- Sc-Cu compound ScCu3 (space group P6_3/mmc, #194): DFT-r2SCAN formation enthalpy -0.17 eV/atom
- ordered Ga0.8Al0.2N (space group Imm2, #44): DFT-PBEsol formation enthalpy -0.75 eV/atom
- LiYTe2 (lithium yttrium telluride) (space group R-3m, #166): DFT-PBEsol formation enthalpy -1.31 eV/atom
- RbMg4Bi3 (space group P4/mmm): PBEsol+D3 (remark: doubtful: it includes the strain energy of another functional's geometry) formation enthalpy -0.37 eV/atom
- Hg4S2SeTe (space group C2/m, #12): DFT-HSE06 (remark: doubtful: it includes the strain energy of another functional's geometry) formation enthalpy -0.04 eV/atom
- In3Hg3As2PSe3 (space group Cm, #8): PET-OMat-S (machine-learned potential) formation enthalpy -0.23 eV/atom
- K5H4F (space group Immm, #71): DFT (LDA) (remark: doubtful: it includes the strain energy of another functional's geometry) formation enthalpy -0.82 eV/atom
- BaSrBiBr (barium strontium bismuth bromide) (space group R-3m, #166): r2SCAN+SOC formation enthalpy -1.70 eV/atom
- Ca2ZnAs2 (calcium zinc arsenide) (space group Cmc2_1, #36): r2SCAN+D3(BJ) (remark: doubtful: it includes the strain energy of another functional's geometry) formation enthalpy -1.18 eV/atom
- Cs3TeH (space group Pm-3m, #221): PET-OMat-S+D3(BJ) (machine-learned potential) formation enthalpy -0.73 eV/atom
- Ti-Ta-W compound TiTa2W3 (space group Amm2, #38): DFT-r2SCAN formation enthalpy -0.04 eV/atom
- Hf2ZrAgN (hafnium zirconium silver nitride) (space group P4/mmm, #123): DFT (LDA) formation enthalpy -0.95 eV/atom
- NiAgAl (space group Cmcm): DFT-HSE06 (remark: doubtful: it relaxed to a cell whose proportions differ from the given one's by over 8%) formation enthalpy -0.29 eV/atom
- LiFeI4 (lithium iron iodide) (space group I-4, #82): PET-OMat-S (machine-learned potential) (remark: not the ground state) formation enthalpy -0.67 eV/atom
- BaGeN2 (space group P4/nmm, #129): r2SCAN+rVV10 formation enthalpy -0.47 eV/atom
- In3Al4As7 (indium aluminum arsenide) (space group R3m, #160): DFT-HSE06 (remark: doubtful: it includes the strain energy of another functional's geometry) formation enthalpy -0.50 eV/atom
- Mg3HgSTe3 (space group P3m1, #156): DFT (LDA) formation enthalpy -0.79 eV/atom
- HfZrN2O (space group I4mm): LAK (remark: doubtful: it includes the strain energy of another functional's geometry) formation enthalpy -2.48 eV/atom
- SnAs2O6F2 (space group P-3m1, #164): SevenNet-0+D3(BJ) (machine-learned potential) formation enthalpy -1.47 eV/atom
- Si2CGe (space group P-4m2, #115): PET-OMat-S (machine-learned potential) formation enthalpy 0.25 eV/atom
- Sn4HfS6Se4 (space group P3m1, #156): DFT (LDA) (remark: doubtful: it includes the strain energy of another functional's geometry) formation enthalpy -0.66 eV/atom
- Sn2Ge3Se2Te3 (space group Cm, #8): MS1 (remark: doubtful: it includes the strain energy of another functional's geometry) formation enthalpy -0.14 eV/atom
- Si3Ge2Sn (space group I-4m2, #119): DFT-PBEsol formation enthalpy 0.06 eV/atom
- Sc-Li-Mg compound Sc4LiMg (space group P-1, #2): r2SCAN+D3(BJ) formation enthalpy 0.04 eV/atom